Ba₃Mg₄Zn₄ (I4̄2m), neutral Zn vacancy defect (Vac_Zn), simulation box of 33 atoms by MS0 => electronic DOS in a window of about ±0.4 eV centered on the Fermi energy 0.776 states/eV per atom
PdAu₄In (C2/m), neutral Au vacancy defect (Vac_Au) (next to 7 Au, 3 In and 2 Pd), simulation box of 36 atoms by vdW-DF-C09 => electronic DOS in a window of about ±0.4 eV centered on the Fermi energy 0.321 states/eV per atom
Mn₃Fe₄ (R3), Ru-for-Fe substitution (Ru_Fe) (site 2 of 2), sublattice concentration 1/20 by DFT (PBEsol) => electronic DOS in a window of about ±0.4 eV centered on the Fermi energy 1.362 states/eV per atom, DOS spin polarization near EF 39.27 %, total spin moment ms of the cell 52.21 Bohr magnetons, max. atomic spin moment ms 2.198 Bohr magnetons
Ta₂W₂SSe₇ (P3m1), neutral Ta vacancy defect (Vac_Ta) (site 1 of 2), vs. pure elements, 48 atoms/cell by vdW-DF3-opt2 (remark: doubtful: it includes the strain energy of another functional's geometry) => defect formation energy 3.67 eV
Ru₇Rh₂Pt (P6̄m2) by r²SCAN+rVV10 (remark: doubtful: it includes the strain energy of another functional's geometry) => formation enthalpy 0.01 eV atom⁻¹
MnAu₂Sn₆(001) (Immm), 21.4 Å thick by optB86b-vdW => total magnetic moment per atom 0.26 μB/atom
Pd₈ZnIn₂(110) (C2/m), 11.7 Å thick by DFT (r2SCAN) => work function Φ 4.45 eV
W₃MoC₂ (P2/m), neutral C vacancy defect (Vac_C) (site 2 of 4), simulation box of 36 atoms by r²SCAN+SOC => electronic DOS in a window of about ±0.4 eV centered on the Fermi energy 0.476 states/eV per atom
delafossite ScCuO₂(112̄0) (R3̄m), 4.8 Å thick by DFT (PBEsol) => electron affinity (EA) 1.99 eV
BiIn₃Se₆(010) (P2₁/m), 6.2 Å thick by r²SCAN+rVV10 => IP 5.48 eV
Ag₅Pb₂O₆ (P3̄1m), Al-for-Pb substitution (Al_Pb), sublattice concentration 1/4 by DFT (r2SCAN) => unit-cell edge length a 5.787 Å, c 6.403 Å, mean distance between the dopant and its 6 nearest neighbours 1.969 Å, change in cell volume per atom -6.596 %
Ag3Cu (P-6m2), (11-20) surface, 5.6 Å film by DFT (LDA) => work function Φ 4.67 eV
CdZn₅S₆ (Cm), neutral S vacancy defect (Vac_S) (site 2 of 6), simulation box of 24 atoms by hybrid DFT (HSE06) => calculated largest gap near EF 2.515 eV, calculated ε(lowest unoccupied) − ε(highest occupied) 2.515 eV
W₃Mo₂ (R3̄m) by DFT (PBEsol) => cell volume per atom 15.5 A^3/atom
BaCaAsF, (101)-oriented slab, thickness ≈ 8 Å, indices referred to the ordered cell, Pb substituted for the outermost Ca by PBEsol+D3 => IP 3.62 eV
Au₂Ga₂Sn (P6₃/mmc), Al-for-Ga substitution (Al_Ga), sublattice concentration 1/12 by PET-OMAD-S (machine-learned potential) => substitution energy -0.26 eV